## MgZnAl4O8 (F-43m)
LDA+U results
electron effective mass: 0.38 m₀

## PbCdSSe (P3m1)
rVV10 results
electron effective mass: 0.27 m₀